Calculated properties

1. wurtzite indium monoarsenide (P6_3mc, hexagonal): PBE lattice constant a 4.368 Å, lattice parameter c 7.176 Å, density 5.314 g/cm3, average nearest-neighbor distance ⟨d_NN⟩ 2.678 Å, distance from arsenic to the closest atom in its first coordination shell 2.678 Å, distance from As to its farthest first-shell neighbor 2.687 Å; vs experiment: a = 4.274 Å (wurtzite); InAs (sphalerite, F-43m): density = 5.66 g/cm³
2. rhombohedral BaTiO3 (R3m), +1% uniaxial strain along [0001]: PBE average electronic part of the relative permittivity 5.424, orientationally averaged refractive index in the long-wavelength limit 2.329, birefringence n_∥ − n_⊥ relative to the optic axis -0.152; vs experiment: unstrained BaTiO3 (P4mm): electronic permittivity = 5.8 (from n squared), refractive index = 2.39 (single crystal, wavelength not explicitly stated), size of the birefringence = 0.064 (single crystal, at 600 nm)